When a defect pair of B at a substitutional site and a C interstitial in diamond (C) (most favourable atomic arrangement for each defect charge) is calculated with HSE06, the lowest principal value of the elastic dipole (positive if it expands the crystal) (charge +1, Fermi level at the valence band top) is 17.2 eV, the middle principal value of the elastic dipole (positive if it expands the crystal) (charge +1, Fermi level at the valence band top) is 27.6 eV and the highest principal value of the elastic dipole (positive if it expands the crystal) (charge +1, Fermi level at the valence band top) is 50.6 eV.
We ran r2SCAN on interstitial Cu at the Cd core of the 30° Shockley partial in CdTe (space group F-43m) (Burgers vector 1/6⟨112⟩, line along ⟨110⟩, glide plane (111), core structure: glide set, unreconstructed, one defect per 18.5 Å of line) (remark: this method missed its lab check in Si; includes the potential of a charged line, which depends on the cell) and found that its binding energy to the dislocation (positive if they attract, Fermi level 0.36 eV above the valence band) is 0.09 eV and its binding energy to the dislocation (positive if they attract, Fermi level 1.12 eV above the valence band) is 0.62 eV.
We ran HSE06 on r²SCAN geometries on an In atom (bonded to 6 O at 2.07 to 2.45 Å) in non-crystalline In-Zn oxide of metal composition In:Zn = 2:1 (non-defective cell, melt-quench realization 3) (remark: such values missed their lab check, which had only other elements; a learned potential made the glass; the sign means little, as η is near 1) and found that its quadrupole coupling C_Q of ¹¹⁵In is -214 MHz.
We ran r2SCAN on vanadium incorporated on the Ti sublattice in anatase O2Ti (space group I41/amd) (spin-polarized, total moment 1 μB at charge state 0 and 2 μB at charge state -1) (remark: the host also self-traps holes; from an extrapolated curve; such barriers missed their lab check, and real ones can be far lower) and found that its classical capture barrier from the configuration-coordinate curves (hole capture at charge -1) is 1.52 eV and its Marcus capture barrier (hole capture at charge -1) is 1.40 eV.
When an O atom (bonded to 2 In and 1 Ga; 3.61 Å from the defect) at an O vacancy (charge +2; the missing O was bonded to 1 In and 2 Ga; nearest metals Ga at 2.2 Å, Ga at 2.3 Å, In at 2.5 Å, Ga at 2.8 Å and Ga at 3.6 Å) in non-crystalline In-Ga oxide of metal composition In:Ga = 1:1 is calculated with r2SCAN (remark: not checked against measurements; a learned potential made the glass; without the cell's charged background, about 0.2 eV higher per unit of positive charge; with the core hole its sign may differ), the initial-state O 1s binding-energy shift (relative to its element's mean in the defect-free film) is -0.15 eV and the initial-state O 1s binding-energy shift (relative to the same atom without the defect) is 0.26 eV.
When polar orthorhombic Hf0.75Zr0.25O2 (space group 29) with cation-site Mg at 3.12% and compensating O vacancies on 1.56% of the O sublattice (zero stress, one Hf23Zr8MgO63 special quasirandom structure (SQS)) is calculated with r²SCAN+rVV10 (remark: not checked against measurements), the lattice constant a is 5.232 Å, the lattice constant b is 5.026 Å and the lattice constant c is 5.064 Å.
We ran r2SCAN on an H atom (neighbours Zn at 1.61 Å (which has 3 O), Zn at 1.87 Å (4 O); nearest O at 2.69 and 2.83 Å) at an O vacancy holding one H (charge -1; as H on metal; the missing O was bonded to 2 Ga and 2 Zn; nearest metals Zn at 1.8 Å, Zn at 2.2 Å, Ga at 2.7 Å, Ga at 3.1 Å and Ga at 3.4 Å) in amorphous oxide with a metal composition of In:Ga:Zn = 1:3:6 (remark: such values missed their lab check, which had only other elements; a learned potential made the glass; it may ionize in a larger cell; metals trap two of the electrons, and in HSE06 such forms are almost never as stable as charge +1) and found that its quadrupole coupling C_Q of ²H is 0.069 MHz and its field-gradient asymmetry η is 0.11.
We ran r²SCAN + T-matrix and Boltzmann transport on interstitial Fe in monoclinic HfO2 (space group P21/c) (charge +2, 2 unpaired electrons, no free-carrier scattering, 1e20 defects/cm³, averaged over directions) (remark: this method missed its lab check on dopants that give free carriers; the defect's scattering is probably a little low; leaves out scattering by the defect's spin or reorientation; the host's anharmonic force constants fit less well than usual) and found that its lattice thermal conductivity at 300 K (with only the defect's force-constant change, as if it had no mass) is 11.2 W/(m K).
When the gas-phase ion-pair formation e⁻ + Ti(NH2)2(NMe2) → Ti(NH2)2⁻ + NMe2⁺ (rearranged) + e⁻ is calculated with PBE0-D3(BJ)//ωB97X-D3(BJ) (remark: not checked against measurements), the thermochemical threshold energy at 0 K is 9.05 eV.
When a defect pair of Hf incorporated on the Al sublattice and an O vacancy in theta-Al2O3 (charge state 0, S = 1/2, at the Al site coordinated by 6 O (average distance 1.93 Å) and the O site coordinated by 3 Al (average distance 1.79 Å), approximately Cs symmetry) is calculated with DD-PBE0 on HSE06 geometries, the net spin on all the Al atoms is 0.28 electrons, the net spin on all the Hf atoms is 0.48 electrons and the net spin on all the O atoms is 0.23 electrons.
We ran ωB97M-V//ωB97X-D3(BJ) on the gas-phase abstraction Ni(EtCp)2 + CH3 → Ni(cyclo[C(CH2CH2)CHCHCHCH])(EtCp) + CH4 (remark: spin-contaminated) and found that its Eckart tunneling factor at the highest transition state (100 °C) is 13, its Eckart tunneling factor at the highest transition state (200 °C) is 4.4, its Eckart tunneling factor at the highest transition state (300 °C) is 2.7 and its Eckart tunneling factor at the highest transition state (400 °C) is 2.
When Ti diffusion in bulk Rh is calculated with RPBE (remark: the same calculation in r2SCAN missed its lab check), the activation energy including any defect formation is 3.46 eV.
When V migration by the vacancy mechanism in Ta2N (space group P-31m) (on Ta's site, paired with a vacancy of Ta) is calculated with r2SCAN, the Bader charge of V (at the transition state) is 0.90 e, the magnetic moment of V (at the transition state) is 0 μB, the relaxation volume (at the transition state) is -4.9 Å³, the shortest V-N distance (at the transition state) is 2.06 Å and the shortest V-Ta distance (at the transition state) is 2.57 Å.
When the gas-phase silylation MoO2(acac)2 + SiHCl3 → MoO2(SiCl3)(acac) + Hacac (Hacac: acetylacetone (enol), acac: acetylacetonate) is calculated with ωB97X-D3(BJ) (remark: a species has a lower, rearranged form), the reaction entropy at 298 K and 1 bar is 31.6 J/(mol K) and the zero-point contribution to the reaction enthalpy is 4.5 kJ/mol.
When gaseous La(iPrCp)2 (name: bis(isopropylcyclopentadienyl)lanthanum) is calculated with G0W0@ωB97X-D3(BJ)//ωB97X-D3(BJ) (remark: not checked against measurements), the binding energy of occupied level 7 (counted from the highest, with levels of like energy grouped) is 12.0 eV, the binding energy of occupied level 8 (counted from the highest, with levels of like energy grouped) is 12.6 eV, the binding energy of occupied level 9 (counted from the highest, with levels of like energy grouped) is 12.9 eV, the binding energy of occupied level 10 (counted from the highest, with levels of like energy grouped) is 13.1 eV, the binding energy of occupied level 11 (counted from the highest, with levels of like energy grouped) is 13.4 eV and the binding energy of occupied level 12 (counted from the highest, with levels of like energy grouped) is 14.0 eV.
When an SnS-type monolayer of Sn2STe (Sn and S above, Sn and Te below) (in a form that is relaxed from a start with the two planes slid opposite ways, and the metals close together between the chalcogens, on the polar form's lattice) is calculated with PBEsol (remark: not checked against measurements), the energy relative to the polar form is 91.41 meV per 4-atom cell.
We ran r²SCAN+rVV10//rev-vdW-DF2 on the reaction AlH3(N(CH3)3)* → AlH2(N(CH3)3)* + H* on Al-terminated Al3Ti(110) precovered with 10.0 Cl per nm² (1.4 nm² surface supercell) (remark: the same calculation in rev-vdW-DF2 missed its lab check on clean surfaces' barriers; the surface itself rearranges; an adsorbed state may be short-lived; it may split as it lands; the layer has a lower arrangement that the search missed; the layer rearranges into a higher form than its reference, and a lower one may exist; may include a further rebuilding of the surface; no saddle, and the path may rise further) and found that its energy of the proposed path's top above the adsorbed reactant is 0.83 eV.
When an O atom (bonded to 2 In, 1 Ga and 1 Zn; 3.59 Å from the defect) at an O vacancy holding one H (charge -1; as H on metal; the missing O was bonded to 3 In and 1 Zn; nearest metals In at 1.6 Å, In at 2.0 Å, Zn at 2.1 Å, In at 2.7 Å and In at 3.4 Å) in amorphous oxide with a metal composition of In:Ga:Zn = 5:1:3 is calculated with r2SCAN (remark: such values missed their lab check; a learned potential made the glass; it may ionize in a larger cell; metals trap two of the electrons, and in HSE06 such forms are almost never as stable as charge +1), the quadrupole coupling C_Q of ¹⁷O is 3.81 MHz and the field-gradient asymmetry η is 0.52.
When the gas-phase dissociative ionization e⁻ + Cu(nacnac)(SMe2) → Cu(SMe2)⁺ + nacnac + 2 e⁻ (nacnac: N,N'-dimethyl-2,4-pentanediiminato) is calculated with r²SCAN-D4//ωB97X-D3(BJ) (remark: not checked against measurements), the thermochemical threshold energy at 0 K is 9.90 eV.
When AlAs (space group F-43m) ([100] tensile test at a constant confining pressure of 4 GPa, other stresses relaxed, stress and strain measured from the hydrostatically compressed state) is calculated with r2SCAN (remark: past the first instability in r2SCAN), the strain enthalpy (at 27.5% tensile strain) is 483.6 meV/atom, the strain enthalpy (at 30% tensile strain) is 569.6 meV/atom, the strain enthalpy (at 32.5% tensile strain) is 656.4 meV/atom and the strain enthalpy (at 35% tensile strain) is 741.4 meV/atom.
When S on C's site next to Ti on Si's site in 4H-SiC (space group P63mc) (4H polytype, charge +1, spin 1/2, on the quasi-cubic site of C and the quasi-cubic site of Si, about Cs symmetry, nucleus: Si with 4 C at 1.83 to 1.91 Å, 3.23 Å from the atom with the most spin, mean of 2 alike) is calculated with r²SCAN on HSE06 geometries (remark: not fully relaxed; the isotropic part lacks core polarization), the isotropic ²⁹Si hyperfine coupling a is -14.1 MHz and the axial ²⁹Si hyperfine coupling b (A∥ = a + 2b) is -1.00 MHz.
We ran LAK on r²SCAN geometries on an O atom (bonded to 3 Ga; 2.44 Å from the defect) at an O vacancy (charge 0; the missing O was bonded to 2 Ga and 1 Zn; nearest metals Ga at 1.4 Å, Zn at 1.7 Å, Ga at 1.8 Å, Zn at 3.3 Å and Ga at 3.5 Å) in non-crystalline Ga-Zn oxide of metal composition Ga:Zn = 2:1 (remark: such values missed their lab check; a learned potential made the glass) and found that its quadrupole coupling C_Q of ¹⁷O is -5.12 MHz.
When interstitial H in amorphous In-Zn oxide (In:Zn = 1:2) (156-atom sample no. 2, Fermi level at the conduction band minimum, against ½H2) is calculated with HSE06 (remark: a learned potential made the glass; not checked against measurements; includes a lasting rearrangement of the glass), the formation energy at the most stable site (charge -1, as a hydroxyl beside two trapped electrons) is 0.11 eV.
We ran RPBE-D3//r²SCAN+rVV10 on EtOH adsorbed on fluorinated wurtzite ZnO(0001), with 5.6 bridging F per nm² (molecular adsorbate, areal density 0.92 nm⁻²) (remark: not checked against measurements; the slab has an unscreened polarization field; a bond of the surface opens) and found that its adsorption energy (negative if bound) is -1.31 eV.
When a C atom (in C2H5Cl3W; bonded to 3 H and C) of the adsorbed product of the step O-WCl4* + BEt3 → O-WEtCl3* + BEt2Cl (earlier: WCl5 binds at O-H and loses Cl as HCl) on SiO2(101) (α-cristobalite, single SiOH: 4.9 nm⁻²) (adsorption density 0.61 nm⁻²) is calculated with r²SCAN ΔSCF on r²SCAN+rVV10 geometries (remark: not checked against measurements; the product may have lower forms), the core-level C 1s binding-energy shift (relative to C bonded to 3 H and C in gaseous BEt3) is -0.06 eV, the initial-state part of the C 1s shift (relative to C bonded to 3 H and C in gaseous BEt3) is 0.84 eV and the final-state (screening) part of the C 1s shift (relative to C bonded to 3 H and C in gaseous BEt3) is -0.90 eV.
When one extra Si atom in PdSi (space group Pnma) (in a Pd site, the original Pd pushed off it) is calculated with r2SCAN, the relaxation volume (192-site supercell) is 21.2 Å³, the distance from the defect atom to the nearest Si atom is 2.32 Å and the Bader charge of the Si defect atom is 0.27 e.
We ran r2SCAN on a defect pair of Bi at a substitutional site and C at a substitutional site in Ge (most favourable atomic arrangement for each defect charge) and found that its lowest principal value of the elastic dipole (positive if it expands the crystal) (charge +1, Fermi level at the valence band top) is -4.3 eV, its middle principal value of the elastic dipole (positive if it expands the crystal) (charge +1, Fermi level at the valence band top) is -4.3 eV and its highest principal value of the elastic dipole (positive if it expands the crystal) (charge +1, Fermi level at the valence band top) is -1.9 eV.
We ran ωB97X-D3(BJ) on the protonolysis reaction SiF(CH3)3(g) + HF(g) → SiF2(CH3)2(g) + CH4(g) and found that its activation entropy at 298 K and 1 bar (from separated reactants, singlet path) is -143.5 J/(mol K) and its zero-point contribution to the activation enthalpy (from separated reactants, singlet path) is 1.4 kJ/mol.
When a Si3≡C• dangling bond near the SiO2/4H-SiC polar-face interfaces, model 4 (0.7 Å into the 4H-SiC from interface 2, the C face, (000-1), of 4H-SiC against SiO2, total charge 0, reaction: C• + H2 → C-H + H) is calculated with RPBE (remark: one path at one site in one model; the same calculation in HSE06 missed its lab check), the forward barrier is 0.45 eV, the reverse barrier is 0.21 eV and the reaction energy (final less initial state) is 0.24 eV.
We ran r2SCAN on N on O's site in monoclinic ZrO2 (space group P21/c) (on the O site with 3 Zr neighbours at a mean 2.09 Å, net spin 1 μB at charge +2 and 0 μB at charge +1, in a metastable form at charge +2) (remark: one charge is never the lowest (negative U); the host also self-traps holes; such barriers missed their lab check, and real ones can be far lower) and found that its classical capture barrier from the configuration-coordinate curves (hole capture at charge +1) is 0.00 eV and its Marcus capture barrier (hole capture at charge +1) is 0.01 eV.
When one impact of a neutral 25 eV Ar atom on clean Si(100)-p(2×2) asymmetric-dimer surface after addition of 16.9 F/nm² (normal incidence (θ = 0°), target point 0.1 Å from the highest Si atom, passing 1.43 Å from F 0.7 Å above the top and 1.53 Å from F 0.7 Å above the top, slab held at 0 K, depth below the uppermost host atom (negative values above it)) is calculated with r²SCAN molecular dynamics (remark: one trajectory, not a mean), the distance from the projectile to its nearest atom (at 1.2 fs) is 3.39 Å, the distance from the projectile to its nearest atom (at 7.1 fs) is 2.81 Å, the distance from the projectile to its nearest atom (at 13 fs) is 2.29 Å, the distance from the projectile to its nearest atom (at 20.4 fs) is 1.77 Å, the distance from the projectile to its nearest atom (at 24.6 fs) is 1.57 Å and the distance from the projectile to its nearest atom (at 50.2 fs) is 2.52 Å.
When an O atom (bonded to 2 In and 2 Zn; 3.04 Å from the defect) at an O vacancy (charge 0; the missing O was bonded to 4 Zn; nearest metals Zn at 1.6 Å, Zn at 1.8 Å, Zn at 1.8 Å, Zn at 2.2 Å and Zn at 2.7 Å) in non-crystalline In-Zn oxide of metal composition In:Zn = 1:5 is calculated with r2SCAN (remark: not checked against measurements; a learned potential made the glass; it may ionize in a larger cell; with the core hole its sign may differ), the initial-state O 1s binding-energy shift (relative to its element's mean in the defect-free film) is 0.13 eV and the initial-state O 1s binding-energy shift (relative to the same atom without the defect) is 0.22 eV.